Within r2SCAN+D3(BJ)-ATM, a neutral Zr vacancy in Sc2Zr2Ag (space group I4/mmm) (25-atom cell, from the pure elements) is found to have an E_f of 2.46 eV.
A La_Au^{×} center (next to 3 Au) in La2Au3Cu (space group Pmm2, #25) (pure-element reservoirs, 24-atom supercell) was studied in optB88-vdW (remark: doubtful: it includes the strain energy of another functional's geometry), where its E_f equals 1.92 eV.
Within DFT-r2SCAN, a V_Pb^{×} center (next to 4 S and 2 Se) in PbSnSSe (space group P2/m, #10) (pure-element reservoirs, 32-atom supercell) (remark: doubtful) is found to have an E_f of 1.18 eV.
Within DFT (LDA), a V_P^{×} center (7-fold site) in MgAuP (space group P3m1, #156) (pure-element reservoirs, 24-atom supercell) (remark: doubtful: it includes the strain energy of another functional's geometry) is found to have an E_f of 1.85 eV.